Simulation summary

compound; space group; case; theory; remark; E − E(C2 order, 46% unlike pairs) [meV/atom]
Ag2B2S3Se; P1, #1; P1 ordering, 40% unlike pairs; PET-OMat-S+D3(BJ) (machine-learned potential); doubtful: a label or description may not fit the structure that was computed; 4.313